r2SCAN meta-GGA gives a substitutional Sn impurity at the Si site in 4H-silicon carbide (P6₃mc, No. 186) (4H, hexagonal silicon site, neutral charge state) a distance from Sn to C (the 4 nearest C) of 2.09 Å and a stretching force constant between Sn and C (the 4 nearest C) of 12.5 eV/Å².